Computed values

Q: What does PBEsol give for HfSn3O8 (hafnium tin oxide) (space group Pm, #6)?
A: The Sn-site bond length averaged over the 5 nearest neighbours is 2.062 angstrom.